Computed values

Within LDA+U, C₁₀H₂₄Cu₂N₄O₈ (P1̄, triclinic) (remark: not the ground state; doubtful) is found to have a hole mass (harmonic mean over directions) of 2.772 m_e.